Simulation summary

PET-OMat-S (machine-learned potential) run on C2N4NbTa5 (space group Cm, monoclinic), uniaxially strained by +1.5% along [001] finished: volume = 12 Å³ per atom
LDA run on Ge2SSe, 2D sheet, biaxially strained in plane by +2.4% finished: energy relative to the unstrained cell = 9.344 meV/atom, mean in-plane stress, positive in tension = 1.497 N/m
PBE run on ScInO3 (space group R3c), -1% biaxial strain in the (10-10) plane finished: theoretical smallest direct gap = 2.979 eV
PBE+D3(BJ) run on beta-InSe (space group P63/mmc) finished: lattice constant a = 4.020 Å, lattice constant c = 16.71 Å, density = 5.504 g/cm³, mean distance to the nearest neighbour = 2.655 Å [experiment: a = 4, c = 16.62 Å (β, exfoliated flakes, X-ray diffraction), density = 5.55 g/cm³ (hexagonal)]